Simulation summary

Calculations on Mg6SnSiNF (space group F-43m) (-2.4% uniaxial strain along [111]) with HSE06 hybrid DFT yield a calculated energy band gap of 0.0 eV.

With r²SCAN+rVV10, we obtain for TaCoSe5 (space group Cmcm) a volume per atom of 21 Å³ per atom.

Calculations on BaSrInVO6 (space group F-43m) (on the lattice of BaSrCoVO6) with AM05 yield a calculated energy band gap of 2.0 eV.

Calculations on BaMg2La (space group Fm-3m) with GGA-PBEsol yield a lowest ω_opt(Γ) (< 0 if imaginary) of 92.41 1/cm.

Calculations on Ge4Si7C (space group P3m1) (biaxially strained by -0.75% in the (0001) plane) with HISS yield a volume per atom of 19 Å³ per atom.

Calculations on Ti7InN2 (space group Fm-3m) with rMS-RPBEl yield a volume per atom of 15 Å³ per atom.

With GGA-PBEsol, we obtain for PtAu5 (space group C2/m) a density of states within about 0.2 eV of the Fermi energy of 0.359 states/eV per atom.

Calculations on YLuAl2O6 (space group P-3m1) with MACE-MPA-0 (machine-learned potential) yield a lowest ω_opt(Γ) (< 0 if imaginary) of 95.71 1/cm.

Calculations on FeRu4In5 (space group P4/mmm) with MS-PBEl yield a density of states within about 0.2 eV of the Fermi energy of 0.745 states/eV per atom, a spin polarization around the Fermi energy of -13.49 % and a max. atomic spin moment ms of 2.473 Bohr magnetons.

With rVV10, we obtain for Si2HCl5 (space group P21/c) a volume per atom of 25 Å³ per atom.

Calculations on C6H12N2PdS4 (space group P-1) with PET-OMat-S+D3(BJ) (machine-learned potential) (remark: doubtful: it relaxed to a cell whose proportions differ from the given one's by over 8%) yield a volume per atom of 11 Å³ per atom.

Calculations on FeCo2Ni (space group I-4m2) (+0.8% biaxial strain in the (001) plane) with SevenNet-0 (machine-learned potential) yield an E_strained − E_unstrained of 0.543 meV per atom and an average of the two in-plane principal stresses (tension taken as positive) of 1.024 GPa.

With r²SCAN+D3(BJ), we obtain for C6H9N3S2 (space group P21) (biaxially strained by +1.2% in the (001) plane) (remark: doubtful) a mh* (harmonic average over directions) of 7.650 m₀.

With HSE06 hybrid DFT, we obtain for RhPdAs (space group P4/nmm) a density of states within about 0.2 eV of the Fermi energy of 0.127 states/eV per atom.

Calculations on CaAg2S2 (space group P-3m1) with GGA-PBEsol yield a mh* (harmonic average over directions) of 0.357 m₀, a Voigt–Reuss–Hill shear modulus of 30.24 GPa, an isotropic Young's modulus in the Voigt–Reuss–Hill (VRH) scheme of 79.41 GPa, an elastic tensor component C11 of 113.9 GPa and an elastic tensor component C12 of 54.87 GPa.

Calculations on WAl8 (space group I4/mmm) (+1% biaxial strain in the (001) plane) with PET-OMat-S (machine-learned potential) yield a volume per atom of 16 Å³ per atom.

With SOGGA, we obtain for Na4ZnP2 (space group R-3m) a formation energy of -0.3 eV atom⁻¹.

Calculations on 6H-SiC (space group P63mc) (+1.8% shear strain between [11-20] and [1-100]) with DFT-LDA yield a calculated smallest valence-to-conduction band gap at the same k-point of 3.042 eV. In experiments on unstrained SiC (3C, F-43m), the smallest direct gap is 6.0 eV (298 K).

Calculations on Ti2SnMoS8 (space group Pmm2) (with the lattice vectors of Ti2VMoS8) with rev-vdW-DF2 yield a reflectance at 589 nm of 33.99 %, a refractive index n (λ = 589 nm) of 2.861, a refractive index n (λ = 193 nm) of 1.724 and an extinction coefficient κ (λ = 193 nm) of 2.236.

With r²SCAN+rVV10, we obtain for SnC6Si (space group Amm2) (uniaxial [010] strain of +2%) (remark: doubtful: the k-mesh, or the interpolation on it, may be too coarse) a reflectance at 589 nm of 12.47 %, a refractive index n (λ = 589 nm) of 1.506 and an extinction coefficient κ (λ = 589 nm) of 0.776.

With PET-OMAD-S (machine-learned potential), we obtain for CdCl3 (space group C2) a formation energy of -0.8 eV atom⁻¹.

With DFT-LDA, we obtain for silicon diselenide (space group Ibam) (uniaxial [100] strain of -1.5%) a mh* (harmonic average over directions) of 1.482 m₀.

With PBEsol+DMFT, we obtain for Co3Ni (space group R-3m) a largest screened d-shell local moment in the paramagnetic phase of 0.732 Bohr magnetons, a largest equal-time local magnetic moment of any d shell of 1.607 Bohr magnetons and a quasiparticle mass enhancement 1/Z of 2.071.

With r²SCAN+rVV10, we obtain for CsCl-type IrAl (biaxially strained by +0.75% in the (111) plane) a volume per atom of 13 Å³ per atom.

With DFT-LDA, we obtain for ZrMnRh2 (space group P4/mmm) (remark: doubtful: it includes the strain energy of another functional's geometry) a formation energy of -0.5 eV atom⁻¹.

With r²SCAN+D3(BJ), we obtain for Pt2Se3 (space group R-3m) (biaxially strained by -1% in the (0001) plane) a volume per atom of 20 Å³ per atom.

With r2SCAN meta-GGA, we obtain for CuAl2-type AgIn2 (uniaxial [001] strain of +0.75%) (remark: doubtful: the k-mesh, or the interpolation on it, may be too coarse) an E_strained − E_unstrained of 0.199 meV per atom and a uniaxial tensile stress (negative in compression) of 0.514 GPa.

Calculations on LaFCl2 (space group R3m) (external pressure of 4 GPa) with HSE06+D3 (remark: doubtful: two programs disagree under rev-vdW-DF2) yield a calculated smallest valence-to-conduction band gap at the same k-point of 6.180 eV.

Calculations on SrCaNi4F12 (space group C2/m) (biaxially strained by +1% in the (001) plane) with HSE06 hybrid DFT yield a lattice parameter a of 11.54 Å, a length of lattice vector b of 9.196 Å, a c-axis lattice parameter of 5.208 Å, a density of 4.002 g/cm^3, an average nearest-neighbour interatomic distance of 2.047 Å and a minimum first-shell distance around F of 1.994 Å.

With r2SCAN meta-GGA, we obtain for Mg3WN4 (space group C2/m) a mh* (harmonic average over directions) of 0.787 m₀.

With AM05, we obtain for MnCrP2 (space group P63/mmc) a formation energy of -0.6 eV atom⁻¹.

With r²SCAN+D3(BJ)-ATM, we obtain for CAl4Cl6O (space group R3m) (external pressure of 1 GPa) a calculated smallest valence-to-conduction band gap at the same k-point of 2.756 eV.